## CH2CH adsorbed on Rh(111)
rev-vdW-DF2 results
remark: this method missed its lab check
energy of formation from CH$_{4}$(g) and H$_{2}$(g): 1.54 eV